[HISS] molecular O2 interstitial defect in low-density a-InGaZnO4 (5.53 g/cc) (remark: a learned potential made the glass; not checked against measurements; it may sooner change its charge at most sites; a lower hop is often missed; one hop doesn't show how mobile it is): spread (1σ) over sites adjacent to voids in the lowest barrier for an elementary O2 diffusion step at charge 0 = 1.03 eV
[HSE06 (relaxed in HSE06)] an interstitial N2 molecule in amorphous In-Ga-Zn oxide (In:Ga:Zn = 3:2:1) (remark: a learned potential made the glass; not checked against measurements; a lower hop is often missed; one hop doesn't show how mobile it is): spread (1σ) over sites adjacent to voids in the lowest barrier for an elementary N2 diffusion step at charge 0 = 0.83 eV
[HISS] (O2)_i in a-In2O3 (remark: a learned potential made the glass; not checked against measurements; it may sooner change its charge at most sites; a lower hop is often missed; one hop doesn't show how mobile it is; the sites that gave a value needn't be typical): spread (1σ) over sites adjacent to voids in the lowest barrier for an elementary O2 diffusion step at charge 0 = 1.25 eV
[r2SCAN] an interstitial N2 molecule in amorphous In-Ga oxide (In:Ga = 2:1) (remark: a learned potential made the glass; not checked against measurements; a lower hop is often missed; one hop doesn't show how mobile it is): spread (1σ) over sites adjacent to voids in the lowest barrier for an elementary N2 diffusion step at charge 0 = 0.62 eV
[HISS] interstitial N2 in a-InGaZnO with In:Ga:Zn = 10:1:1 (remark: a learned potential made the glass; not checked against measurements; a lower hop is often missed; one hop doesn't show how mobile it is): spread (1σ) over sites adjacent to voids in the lowest barrier for an elementary N2 diffusion step at charge 0 = 0.74 eV